PBE0 gives Ag2F4O2Ru in #12 a calculated E_gap of 2.61 eV.

Measurements on bulk SeTh (Fm-3m) find a band gap of 0 eV (a metal, no gap). DFT-HSE06 gives the (110) CsCl-type SeTh surface (5.1 Å thin film) a calculated E_gap of 0.00 eV.